DFT results

DFT (r2SCAN) run on an SnS-type monolayer of SnGeSe2 (Ge and Se above, Sn and Se below), in a form with no polar shift, on its own relaxed lattice (remark: not checked against measurements) finished: energy referenced to the polar state = 158.89 meV per 4-atom cell
r2SCAN+rVV10 run on Janus monolayer SnGeS2 of SnS type with Ge–S in the top sublayer and Sn–S in the bottom sublayer, in a form with the polar displacement turned along the zigzag axis, on the polar form's lattice (remark: not checked against measurements) finished: energy referenced to the polar state = 457.18 meV per 4-atom cell
DFT (LDA) run on SnS-type Sn2SSe monolayer, SnS side up and SnSe side down, in a form with no polar shift, on its own relaxed lattice (remark: not checked against measurements) finished: energy referenced to the polar state = 8.10 meV per 4-atom cell
DFT (LDA) run on SnS-type SnGeSSe monolayer in which Ge and S sit on the upper side and Sn and Se on the lower side, in a form with the polar displacement turned along the zigzag axis, on the polar form's lattice (remark: not checked against measurements) finished: energy referenced to the polar state = 128.55 meV per 4-atom cell